DFT results

Calculations on Lu as a dilute alloying solute in α-ZrSi in Pnma with r2SCAN meta-GGA yield a heat of solution of Lu on Zr's site of -1.54 eV, a heat of solution of Lu on Zr's site at saturation of 0.14 eV, a change of volume by one atom of Lu on Zr's site of 3.3 Å³ and a binding energy of Lu on Zr's site with a vacancy of 0.03 eV.